formula	symmetry	case	lab value	functional	remark	result
Y₄Pt₄SnGe₃	P4̄3m	-	-	MACE-MPA-0 (machine-learned potential)	doubtful: the cell and its end members may not have kept one structure	formation energy referenced to the F4̄3m phases of YPtSn and YPtGe 10.17 meV/atom
Ge5C3	Pmm2	P substituting for C (site 2 of 2), 16.7% P	-	DFT (PBEsol)	-	unit-cell edge length a 3.516 Å; b-axis lattice constant 7.063 Å; c lattice constant 4.943 Å; mean distance between the dopant and its 4 nearest neighbours 2.308 Å; relative change in volume per atom 8.246 %
α-LiAlO₂	-	(112̄0) surface, d_slab = 4.2 Å	-	HSE06@PBE	-	calculated electronic band gap 4.1 eV
AlBSb₂	R3m	neutral aluminum on the boron site, vs. pure elements, 28 atoms/cell	-	DFT (PBEsol)	-	E_form -1.6 eV
Li₅TlIn	R3m	cadmium incorporated on the thallium sublattice, on 1 of 4 sublattice sites	-	MACE-MPA-0 (machine-learned potential)	-	ΔE_sub 0.2 eV
Mg2ZnO3	Immm	(001) surface, 9.1 Å film	-	r2SCAN meta-GGA	-	γ_surf 2.3 J/m^2
GeSc₂SeTe₃	Imm2	(010) surface, d_slab = 5.9 Å	-	PET-OMat-S (machine-learned potential)	-	γ_surf 0.1 J/m^2
GaTe	-	Bi substituting for Te in a sheet, 1 in 18	-	rSCAN	-	ionisation energy 5.4 eV
EuAl4	I4/mmm	-	-	DFT (PBEsol)	-	near-Fermi-level density of states (DOS, window half-width ≈ 0.4 eV) 0.689 states/eV per atom; spin polarization ratio near the Fermi energy 49.77 %; highest spin moment of any atom 6.713 μ_B
Ta2NbSi6	C222	neutral Ta vacancy, 36-atom cell, from the pure elements	-	RPBE	doubtful: it includes the strain energy of another functional's geometry	E_form 3.2 eV
Hf₂Nb₂C₂PN	I4/mmm	neutral phosphorus vacancy, vs. pure elements, 32 atoms/cell	-	DFT (PBEsol)	-	E_form -0.4 eV
Ba₂H₃NO₆	P6̄2m	lanthanum incorporated on the barium sublattice, on 1 of 4 sublattice sites	-	DFT (PBEsol)	-	net μ_spin per cell 1 μ_B; highest spin moment of any atom 0.224 μ_B
chalcopyrite CuInS₂	-	(110) surface, d_slab = 5.8 Å	bulk CuInS2 (tetragonal, I-42d): band gap 1.5 eV (direct)	HSE03	-	calculated electronic band gap 1.7 eV
Ga2S2Te	I41md	Sn substituting for Ga, 1 in 12	-	r2SCAN meta-GGA	-	unit-cell edge length a 7.165 Å; c lattice constant 10.35 Å; mean distance between the dopant and its 4 nearest neighbours 2.682 Å; relative change in volume per atom 2.109 %
InAl₂N₃	Cm	-	-	MACE-MPA-0 (machine-learned potential)	-	heat of formation -0.9 eV/atom
W₂MoGe₂Si₄	Fmm2	neutral germanium on the silicon site (next to 4 Ge, 1 Mo, 1 Si and 4 W), 27-atom supercell	-	LAK	-	near-Fermi-level density of states (DOS, window half-width ≈ 0.4 eV) 0.110 states/eV per atom